When ZrHf₃Te₄SSe₃ (No. 8) is calculated with MACE-MPA-0 (machine-learned potential) (remark: doubtful: it includes the strain energy of another functional's geometry), the energy of mixing from Hf3ZrS5Se3 and Hf3ZrTe5Se3 in the Cm structure is 16.24 meV/atom.